Computed values

r²SCAN gives cubic Mg3HgO4 (No. 221) a density of 6.29 g/cm³, an energy above competing phases of 274 meV/atom and a cohesive energy of 4.18 eV/atom. r2SCAN+rVV10 predicts that trigonal Bi2Sn2Se5 (No. 164) has a density of 6.90 g/cm³, an energy above competing phases of 18 meV/atom and a cohesive energy of 3.28 eV/atom. Experiment gives Bi2Sn2Se5 (orthorhombic) a density of 6.7046 g/cm³ (calculated from X-ray cell). r²SCAN gives cubic LiCu2 (No. 227) a density of 5.57 g/cm³, an energy above competing phases of -13 meV/atom, a cohesive energy of 3.16 eV/atom and a states at Fermi level of 0.32 per eV per atom. r2SCAN+U predicts that CuCd2(PO4)2 (P21/c) has a density of 5.10 g/cm³ and an energy above competing phases of 17 meV/atom.